Computed values

crystal & case & theory & intensity-weighted ⟨ν̃_harm⟩ [cm⁻¹] \\
\hline
Si(110) covered with hydrogen except at the reacting site & band of the bend of SiH bonded to three Si (4 modes per cell) at the reacting site before the step Cl* + H* → HCl(g) (at two bonded surface atoms (Si-Cl and Ge-H)), simulation cell of 1.3 nm² & rev-vdW-DF2 & 603 \\